## dissociative electron attachment to gas-phase IrCl₃(OH) producing IrCl₃⁻ and OH
PBE0-D3(BJ)//ωB97X-D3(BJ) results
remark: not checked against measurements; a ground state's spin is unsure
thermochemical threshold Eth(0 K): -0.74 eV